Q: What does HSE give for calcium at the aluminum position next to magnesium at the aluminum position in AlN (charge -1, spin 1/2, about Cs symmetry, nucleus: Al with 4 N at 1.87 to 1.90 Å, 4.5 Å from the atom with the most spin, mean of 2 alike)?
A: The quadrupole coupling eQVzz/h of ²⁷Al is 2.36 MHz, the field-gradient asymmetry η is 0.88, the net spin on the atom (in its Voronoi cell) is 0.004 electrons, the net p spin on the atom (in its PAW sphere) is 0.003 electrons and the net d spin on the atom (in its PAW sphere) is 0.001 electrons.

Task: estimate the r²SCAN result for a pair of substitutional manganese (replacing ruthenium) and interstitial oxygen atoms in Ru (P6_3/mmc, #194) (96-site supercell, 1.77 Å apart, sharing no host neighbours, O beside 3 Ru) (remark: not checked against measurements; the functionals find different magnetic states).
Answer: binding energy (positive if they attract) 0.908 eV

Task: estimate the r2SCAN-D4/SMD//B3LYP-D4 result for the aqueous cleavage of the Sn-O bond of Sn(CH3)(OH)2-OSn(OH)2CH3 (a cluster model of a tin-oxo resist) by water (3 further explicit waters, in pure water, hydrolysis) (remark: this method missed its lab check; the change with temperature is unreliable; the metal has fewer neighbors than in many solids, so may react far more easily than its film; the metal may hold too few waters; ωB97M-V's barriers on metals are below measured ones; forms with a further bridge, which can be much lower, were left out).
Answer: log10 of the Eyring rate per bond in s⁻¹ (80 °C, in pure water) 10.2 and log10 of the Eyring rate per bond in s⁻¹ (160 °C, in pure water) 10.7

Task: estimate the GGA-PBEsol result for substitutional tantalum in Nb (remark: this method makes the host too soft in shear; a doubtful electronic state; this method missed its lab check).
Answer: change in formation energy at a hydrostatic volume change of -1.5% 3 meV, change in formation energy at a hydrostatic volume change of +1.5% -2 meV, change in formation energy at -2% biaxial strain in the (110) plane 13 meV, change in formation energy at +2% biaxial strain in the (110) plane 8 meV, change in formation energy at -1% strain under uniaxial stress along [100] 1 meV and change in formation energy at +1% strain under uniaxial stress along [100] 0 meV

Q: What does GGA-PBEsol give for Mo at the Σ3 (112)[1-10] symmetric tilt grain boundary in fcc Ir (one solute atom per 0.72 nm²) (remark: only its sign in r2SCAN was checked against measurements)?
A: The Rice-Wang change in the work of separation per solute atom (negative if embrittling) (solute at its most stable site on either fracture surface) is -0.24 eV.

Q: What does HSE06 ΔSCF on r2SCAN+rVV10 geometries give for a Cl atom (bonded to B, and to Ge of the surface) of intact adsorbed BCl3 on clean Ge(100)-p(2×2) with buckled dimers (coverage 0.78 per nm²) (remark: its lab check passed, but had no case like this; partly dissociated, with a bond stretched by over 18%; at best metastable, as a reacted form is lower)?
A: The core-level Cl 2p3/2 binding energy (from the vacuum level of the adsorbate-free surface, calibrated to one measured line) is 203.51 eV.

Q: What does rev-vdW-DF2 give for the band of the Si-O stretch of O bonded to Si and Y (the lower in wavenumber of 2 such; one mode per cell) at the reacting site before the step Y-O-H* + HfCl4 → Y-O-HfCl3* + HCl (earlier: YCp3 binds at O-H and loses Cp as CpH, then H2O replaces the grafted group's Cp with OH, releasing CpH (twice)) on α-cristobalite SiO2(101) with a single-silanol density of 4.9 nm⁻² (1.6 nm² cell) (remark: not checked against measurements; one OH had gained or lost an atom beforehand, which the equation doesn't show)?
A: The infrared intensity (per cell, field normal to the surface) is 22 km/mol.

Task: estimate the HSE06 on r2SCAN geometries result for an O atom (bonded to 3 Ga; 3.03 Å from the defect) at an O vacancy (charge 0; the missing O was bonded to 2 In and 2 Ga; nearest metals Ga at 1.5 Å, In at 1.8 Å, In at 2.2 Å, Ga at 2.5 Å and Ga at 3.7 Å) in a-InGaO (In:Ga = 1:2) (remark: such values missed their lab check; a learned potential made the glass).
Answer: quadrupole coupling C_Q of ¹⁷O 4.30 MHz

Q: What does rev-vdW-DF2 give for the reaction SiBrI3* → SiI3* + Br* on Mo/Si-terminated tetragonal MoSi2(110) (remark: not checked against measurements)?
A: The reaction energy (each species adsorbed separately) is -0.66 eV.

Task: estimate the r2SCAN on r2SCAN+rVV10 geometries result for a C atom (in C2H5Al; bonded to 3 H and C) of reacted AlEt3 (split into C2H5Al (on Pt) and 2 × C2H5 (on Pt)) on bare Pt(111) (coverage 0.94 per nm²) (remark: other products may be lower).
Answer: Bader charge of C (ground state) 0.01 e

Task: estimate the DD-r2SCAN result for substitutional boron next to a single vacancy in C (Fd-3m, #227) (net spin 2 μB at charge -1 and 1 μB at charge -2) (remark: the pair isn't bound at some charges; from an extrapolated curve; such barriers missed their lab check, and real ones can be far lower).
Answer: classical capture barrier from the configuration-coordinate curves (electron capture at charge -1) 1.29 eV

Task: estimate the RPBE result for diffusion of the pair of substitutional S and a vacancy on Si sites in bulk CoSi2 (remark: the same calculation in r2SCAN missed its lab check).
Answer: migration barrier 1.73 eV

Q: What does HISS + transition-state theory with a kT/h prefactor give for a Si dangling bond (three C back bonds) near the interface of SiO2 with the polar faces of 4H-SiC (0.8 Å into the 4H-SiC from interface 1, the Si face, (0001), of 4H-SiC against SiO2, total charge 0, reaction: among the atoms of Si-H + H2S, a step that breaks Si-H and S-H and forms Si-H, Si-S and O-H) (remark: one path at one site in one model; a more direct path may be much lower; not checked against measurements)?
A: The log10 of the zero-point-corrected forward rate per second (at 125 °C) is -7.2, the log10 of the zero-point-corrected forward rate per second (at 400 °C) is 1.2, the log10 of the zero-point-corrected reverse rate per second (at 125 °C) is 6.4 and the log10 of the zero-point-corrected reverse rate per second (at 400 °C) is 9.3.

Q: What does r²SCAN give for Ga in the symmetric tilt Σ3(112)/[1-10] GB of fcc Al (substituting on the most compressed Al site, one solute atom per 0.78 nm²) (remark: this method missed its lab check)?
A: The segregation energy from a substitutional site in bulk Al (negative if bound) is -0.10 eV.

Q: What does RPBE + transition-state theory with a kT/h prefactor give for a regular Si-Si bond near the interface of SiO2 on Si(001) (model 3) (1.6 Å into the Si from interface 1, total charge 0, reaction: Si-Si + H2S → Si-SH + H-Si) (remark: one path at one site in one model; an end point may not be fully relaxed; more than one step, with one saddle converged; not checked against measurements)?
A: The log10 of the zero-point-corrected forward rate per second (at 125 °C) is -12.2 and the log10 of the zero-point-corrected forward rate per second (at 400 °C) is -1.7.

Q: What does HISS give for a Ga vacancy with added H near the interface of Al2O3 on GaN(0001) (0.8 Å into the GaN from interface 1, the Ga face, (0001), of GaN against Al2O3) (remark: one site in one model; not checked against measurements)?
A: The passivation reaction energy (negative if exothermic) exchanging atoms with H2 molecules (Fermi level at mid-gap of GaN) is -2.71 eV.

Q: What does HSE06 on r2SCAN geometries give for an O atom (bonded to 3 In at 2.07 to 2.17 Å) in amorphous multicomponent oxide with In, Ga and Zn cations in a mole ratio of 3:1:1 (defect-free, quenched sample 8) (remark: such values missed their lab check; a learned potential made the glass)?
A: The quadrupole coupling C_Q of ¹⁷O is 4.48 MHz.

Task: estimate the optB88-vdW//rev-vdW-DF2 result for the surface reaction CH3CCH_ads → CH3CC_ads + H_ads on RuAl(110), Al/Ru termination (remark: not checked against measurements).
Answer: reaction energy (each species adsorbed separately) 0.28 eV

Q: What does r2SCAN+rVV10 give for Ca-doped zinc-blende Zn0.67Mg0.33O (4.17% of cations replaced) (stress-free, one quasi-random Zn30Mg16Ca2O48 cell) (remark: the same calculation in HSE06 missed its lab check)?
A: The calculated band gap (counting any defect levels) is 2.03 eV.

Q: What does rev-vdW-DF2 give for an ordered monolayer of the phosphonic acid C7H9O3P (R-PO(OH)2 → RPO3H* + ½ H2, R = benzyl) on bare Rh(111) (3.22 molecules per nm², 1 per cell) (remark: this kind of calculation missed its lab check; such tilts were far too large)?
A: The tilt of the tails from the surface normal is 58 degrees.

Task: estimate the HISS result for nitrogen at the oxygen position in bixbyite Sc2O3 (net spin 1 μB at charge 0 and 0 μB at charge -1) (remark: such values missed their lab check).
Answer: relaxation energy (charge 0, from the geometry of charge -1) 1.24 eV, Huang Rhys factor (charge 0, from the geometry of charge -1) 22, effective phonon energy (charge 0, along the 0/-1 configuration coordinate) 52 meV, relaxation energy (charge -1, from the geometry of charge 0) 1.28 eV, Huang Rhys factor (charge -1, from the geometry of charge 0) 21 and effective phonon energy (charge -1, along the 0/-1 configuration coordinate) 56 meV

Task: estimate the ωB97M-V/SMD//B3LYP-D4 result for the cleavage by F⁻ with NH4⁺ of the Si–O bond of Si(NH2)2(OH)–OSiH3, a silicon oxynitride cluster, in aqueous medium (3 further explicit waters, etchant at 1 mol/L, its parts already together, associative path) (remark: this method missed its lab check).
Answer: electronic energy of the reactant complex relative to the separated reactants -52.7 kJ/mol, electronic energy of the first transition state relative to the separated reactants (Si-O forms and H transfer) 3.3 kJ/mol, electronic energy of the first intermediate relative to the separated reactants (adduct) -72.1 kJ/mol, electronic energy of the second transition state relative to the separated reactants (H transfer) -40.5 kJ/mol, electronic energy of the second intermediate relative to the separated reactants (adduct) -81.7 kJ/mol and electronic energy of the third transition state relative to the separated reactants (Si-F forms) -49.9 kJ/mol

Q: What does r2SCAN on HSE06 geometries give for Au on Si's site next to interstitial Fe in diamond cubic Si (Fd-3m) (charge -1, spin 2, about Cs symmetry, nucleus: Si with 3 Si at 2.33 to 2.34 Å, 1 Au at 2.41 Å and 1 Fe at 2.88 Å, 2.88 Å from the atom with the most spin) (remark: the ground state is unsure)?
A: The net spin on the atom (in its Voronoi cell) is 0.059 electrons.

Task: estimate the ωB97X-D3(BJ) result for the gas-phase ligand exchange TaH(CH3)2Cl2 + AlH3 → TaH2(CH3)Cl2 + AlH2(CH3).
Answer: Ta-C distance (reacting bond in the first reactant) 2.13 Å, Ta-C Mayer bond order (reacting bond in the first reactant) 1.10, Hirshfeld charge on the Ta in the first reactant 0.63 e, Al-H distance (reacting bond in the second reactant) 1.59 Å, Al-H Mayer bond order (reacting bond in the second reactant) 0.95 and Hirshfeld charge on the Al in the second reactant 0.49 e

Q: What does r2SCAN+rVV10 give for the reaction Ga(NH3)2* + 3 F* → Ga vacancy + GaF3(NH3)2(g) at a top Ga atom (originally bonded to 5 F) on amorphous-phase GaF3 (1.39 nm² cell) (remark: not checked against measurements; one site of one small amorphous model)?
A: The desorption energy of the etch product is 3.96 eV.

Task: estimate the r²SCAN result for vacancy-assisted cadmium migration in TaN (P-6m2, #187) (on Ta's site, paired with a vacancy of Ta).
Answer: Bader charge of Cd (at the transition state) 0.69 e, magnetic moment of Cd (at the transition state) 0 μB, relaxation volume (at the transition state) 0.0 Å³, shortest Cd-N distance (at the transition state) 2.18 Å and shortest Cd-Ta distance (at the transition state) 2.57 Å

Task: estimate the DD-PBE0 on HSE06 geometries result for silicon at the boron position next to a vacant nitrogen site in h-BN (at the measured lattice, charge -1, spin 1/2, about C2 symmetry, nucleus: Si with 2 N at 1.85 to 1.86 Å and 2 B at 1.96 to 1.97 Å, part of the defect and with the most spin).
Answer: net spin on the atom (in its Voronoi cell) 0.379 electrons

Task: estimate the r2SCAN+rVV10 result for Sn-doped polar orthorhombic Hf0.5Zr0.5O2 (Pca2₁) with Sn on 6.25% of cation sites ((001) film at -2% biaxial strain, one quasi-random Hf15Zr15Sn2O64 cell, uniform polarization reversal with the polar and spacer layers swapping roles).
Answer: volume per cation site (at the transition state) 32.61 Å³ and calculated band gap (at the transition state) 4.44 eV

Task: estimate the rev-vdW-DF2 result for an ordered monolayer of the silanetriol C18H40O3Si (O-H* + R-Si(OH)3 → O-Si(OH)2R* + H2O, R = octadecyl) on hydroxylated rutile SnO2(110), with 4.7 terminal OH and 4.7 bridging OH per nm² (3.11 molecules per nm², 2 per cell) (remark: this kind of calculation missed its lab check; sensitive to the slab's thickness; such changes were mostly too negative; the silanes aren't cross-linked).
Answer: change in work function on coating (the step in the vacuum level, with no band bending) 0.34 eV

Q: What does r2SCAN on r2SCAN+rVV10 geometries give for an F atom (in F4W; bonded to W; one of 2 alike) of the adsorbed product of the step WF5* → WF4* + F* (earlier: WF6 dissociates at its bond to F) on bare Co(0001) (coverage 1.19 per nm²) (remark: the product may have lower forms)?
A: The Bader charge of F (ground state) is -0.61 e, the Bader charge of F (with the core hole, counting its charge) is 0.02 e and the adsorbate's gain of Bader electrons with the core hole (which overstates the charge transfer) is 0.83.

Task: estimate the r²SCAN result for an excess La atom in non-crystalline Ni50Zr50 (relaxed from the largest voids, mean over sites) (remark: a learned potential made the glass).
Answer: Bader charge of La (at rest) 0.75 e, Bader volume of La (at rest) 21.8 Å³, magnetic moment of La (at rest) 0 μB and distance from La to its nearest atom (at rest) 2.65 Å

Task: estimate the harmonic transition-state theory on optB88-vdW//rev-vdW-DF2 result for the reaction Cu(hfac)(cod)* + H* → Cu(cod)* + Hhfac* on Al/Cu-terminated η2-CuAl(001) (axes b < c < a) (Hhfac: hexafluoroacetylacetone (enol), cod: 1,5-cyclooctadiene, hfac: hexafluoroacetylacetonate) (remark: the same calculation in rev-vdW-DF2 missed its lab check on barriers; an adsorbed state has a lower form, perhaps behind a barrier; a lower path, on which other bonds change too, may exist; the path's real top is probably higher; probably too high; only an estimate, as no saddle converged).
Answer: log10 of the forward rate constant in s⁻¹ (200 °C, per site at unit coverages) -1.9, log10 of the forward rate constant in s⁻¹ (300 °C, per site at unit coverages) 1.0 and log10 of the forward rate constant in s⁻¹ (400 °C, per site at unit coverages) 3.0